{"compound": "RuF3* → RuF2* + F* on Ru(0001)", "method": "r²SCAN+rVV10//rev-vdW-DF2", "remark": "the same calculation in rev-vdW-DF2 missed its lab check", "intrinsic activation energy of the surface step, from the adsorbed reactant [eV]": 0.49}